Simulation summary

At the vdW-DF-C09 level, cubic InN shows a bulk elastic modulus of 123 GPa. In the lab, InN (wurtzite, P63mc) shows a bulk modulus of 125 GPa (X-ray diffraction).
According to CHGNet 0.3.0 (machine-learned potential), orthorhombic VSn<sub>3</sub>O<sub>8</sub> (Immm, orthorhombic) has a bulk elastic modulus of 153 GPa.
According to PET-OMat-S+D3(BJ) (machine-learned potential), Bi4Sb4S6Te3Se3 (Pm) has a bulk elastic modulus of 36 GPa.
According to MACE-MPA-0 (machine-learned potential), rhombohedral ordered LiTa<sub>0.5</sub>Nb<sub>0.5</sub>O<sub>3</sub> (R-3, rhombohedral) has a bulk elastic modulus of 141 GPa.
At the GGA-PBEsol level, tetragonal SrCaAsBr (P4/mmm, tetragonal) shows a bulk elastic modulus of 41 GPa.
At the PET-OMat-S (machine-learned potential) level, Pb2Si3Ge5 (Cm) shows a bulk elastic modulus of 52 GPa.
According to PET-OMAD-S (machine-learned potential), monoclinic ordered Mg<sub>2.5</sub>Zn<sub>2.5</sub>Ag (Pm, monoclinic) has a bulk elastic modulus of 56 GPa.
At the PET-OMAD-S (machine-learned potential) level, Sn2GeSi (R3m) shows a bulk elastic modulus of 54 GPa.
At the Stillinger-Weber (force field) level, orthorhombic Zn<sub>6</sub>Te<sub>2</sub>S<sub>3</sub>Se (Pmm2, orthorhombic) shows a bulk elastic modulus of 88 GPa.
According to PET-OMat-S (machine-learned potential), TaNb5W6 (Cm) has a bulk elastic modulus of 228 GPa.
According to PET-OMat-S+D3(BJ) (machine-learned potential), rhombohedral ordered In<sub>0.5</sub>Ga<sub>0.5</sub>S<sub>0.5</sub>Se<sub>0.5</sub> (R3m, rhombohedral) has a bulk elastic modulus of 29 GPa.
At the PET-MAD-S 1.6 (machine-learned potential) level, monoclinic ordered ZnSe<sub>0.25</sub>Te<sub>0.125</sub>S<sub>0.625</sub> (Pm, monoclinic) shows a bulk elastic modulus of 67 GPa.
According to PET-OMat-S (machine-learned potential), ZrCo6Si2Ge4 (P-6m2) has a bulk elastic modulus of 178 GPa.
According to Stillinger-Weber (force field), orthorhombic ordered Cd<sub>0.4</sub>Hg<sub>0.6</sub>Se<sub>0.4</sub>Te<sub>0.6</sub> (Imm2, orthorhombic) has a bulk elastic modulus of 46 GPa.
According to PET-OMat-S (machine-learned potential), monoclinic ordered Cs<sub>0.5</sub>K<sub>1.5</sub>AgBi (Pm, monoclinic) has a bulk elastic modulus of 14 GPa.
According to DFT-LDA, monoclinic ordered In<sub>0.4</sub>Ga<sub>0.2</sub>Al<sub>0.4</sub>Sb (Cm, monoclinic) has a bulk elastic modulus of 52 GPa.
At the GGA-PBEsol level, orthorhombic ordered HgS<sub>0.4</sub>Se<sub>0.4</sub>Te<sub>0.2</sub> (Imm2, orthorhombic) shows a bulk elastic modulus of 52 GPa.
According to GGA-PBEsol, rhombohedral KYF<sub>4</sub> (R-3m, rhombohedral) has a bulk elastic modulus of 53 GPa.
According to SevenNet-0 (machine-learned potential), cubic ordered CdSe<sub>0.25</sub>S<sub>0.75</sub> (P-43m, cubic) has a bulk elastic modulus of 48 GPa.
According to SevenNet-0 (machine-learned potential), monoclinic ordered Mg<sub>0.75</sub>Zn<sub>0.25</sub>F<sub>2</sub> (C2/m, monoclinic) has a bulk elastic modulus of 88 GPa.
At the r²SCAN level, Sc3InAlGaN6 (Cm) shows a bulk elastic modulus of 215 GPa.
According to MACE-MPA-0+D3(BJ) (machine-learned potential), In3GaSe4 (Cm) has a bulk elastic modulus of 28 GPa.
At the GGA-PBE level, 3C-GeC shows a bulk elastic modulus of 171 GPa.
At the PET-MAD-S 1.6 (machine-learned potential) level, Nb3CN2 (Immm) shows a bulk elastic modulus of 274 GPa.